Computed values

Formula & Space group & Case & Method & Calculated direct band gap [eV] \\
\hline
NaScRuH$_{6}$ & F$\bar{4}$3m & same cell size and shape as NaYRuH$_{6}$ & hybrid DFT (HSE06) & 3.666 \\